metal-insulator-metal stack (amorphous Al2O3, Mo(110) electrodes, O excess of 6.2 atoms/nm²), O atom (bonded to 2 Al at 1.81 to 1.84 Å and 1 Mo at 2.16 Å; 2.7 Å from the defect's centre; 1.9 Å into the amorphous Al2O3 from the electrode's outer plane) at interstitial O (1.1 Å outside the electrode's outer plane) in a stack by LAK ΔSCF on r²SCAN geometries (remark: atoms' shifts narrowly missed their lab check; one small model of the interface; the stack has a lower, rebuilt form) → core-level O 1s binding-energy shift (relative to the same atom without the defect) -0.28 eV
the reaction SiH3CH3* → SiH2CH3* + H* on Si-terminated Mo3Si(110) precovered with 17.7 F per nm², 1.35 nm² cell by harmonic transition-state theory on RPBE//rev-vdW-DF2 (remark: the surface itself rearranges; the layer rearranges into a higher form than its reference, and a lower one may exist; an adsorbed state may be short-lived) → log10 of the backward rate constant in s⁻¹ (300 °C, per site at unit coverages) 2.2
(100) surface of Si0.5Ge0.5 in the 2×1 reconstruction with one H at each end of every dimer, etch step (*Ge)2(*SiH)Ge• + SF4(g) → (*Ge)2(*SiH)GeF + SF3(g) (the dangling bond taking F from SF4), simulation cell of 1.22 nm² by HSE06-D3(BJ)//r²SCAN+rVV10 (remark: not checked against measurements; a structure isn't fully relaxed; one random arrangement of the alloy) → reaction energy (from the separated reactants to the separated products) -0.72 eV
the gas-phase ligand exchange Ti(N(CH3)2)4 + SiH(CH3)3 → TiH(N(CH3)2)3 + Si(CH3)3(N(CH3)2) by transition-state theory with Eckart tunneling on r²SCAN-D4//ωB97X-D3(BJ) (remark: not checked against measurements; a lower saddle may exist) → log10 of the rate constant in cm³ molecule⁻¹ s⁻¹ (100 °C, high-pressure limit) -27.6, log10 of the rate constant in cm³ molecule⁻¹ s⁻¹ (200 °C, high-pressure limit) -25.3, log10 of the rate constant in cm³ molecule⁻¹ s⁻¹ (300 °C, high-pressure limit) -23.8, log10 of the rate constant in cm³ molecule⁻¹ s⁻¹ (400 °C, high-pressure limit) -22.7
diamond cubic Si (space group Fd-3m), Pt on Si's site next to interstitial O, net spin 1 μB at charge +1 and 0 μB at charge 0 by DFT-r2SCAN (remark: one charge would lose its carrier to a band; such barriers missed their lab check, and real ones can be far lower) → Marcus capture barrier (electron capture at charge +1) 1.45 eV, classical capture barrier from the configuration-coordinate curves (hole capture at charge 0) 0.03 eV, Marcus capture barrier (hole capture at charge 0) 0.03 eV
non-crystalline In–Ga–Zn oxide with [In]:[Ga]:[Zn] = 2:1:3, In atom (with a share of the trapped electrons; neighbours O at 2.11, 2.19, 2.26 and 2.57 Å; nearest metal Zn at 2.57 Å; 1.8 Å from the defect) at an O vacancy holding one H (charge -1; as H on metal; the missing O was bonded to 1 In and 2 Zn; nearest metals Zn at 1.2 Å, In at 1.8 Å, Zn at 2.0 Å, Zn at 3.2 Å and Zn at 3.3 Å) by DFT-r2SCAN (remark: such values missed their lab check, which had only other elements; a learned potential made the glass; it may ionize in a larger cell; metals trap two of the electrons, and in HSE06 such forms are almost never as stable as charge +1) → quadrupole coupling C_Q of ¹¹⁵In 431 MHz, field-gradient asymmetry η 0.78
C2H5 adsorbed on Rh(111) precovered with 1.9 acac per nm², 1.57 nm² cell, acac: acetylacetonate by RPBE//rev-vdW-DF2 (remark: the same calculation in rev-vdW-DF2 missed its lab check on clean surfaces) → formation energy (against CH4(g) and H2(g)) 1.95 eV
Si2N2O on Si(001), O atom (bonded to 2 Si at 1.59 to 1.66 Å with an angle of 167°; 2.6 Å from the defect's centre; 0.3 Å into the amorphous Si2N2O from the interface) at an O vacancy (charge 0; 0.1 Å into the Si from the interface) in a stack by r²SCAN ΔSCF on HSE06 geometries (remark: atoms' shifts narrowly missed their lab check; one small model of the interface) → core-level O 1s binding-energy shift (relative to the mean line inside the amorphous Si2N2O without the defect) 0.08 eV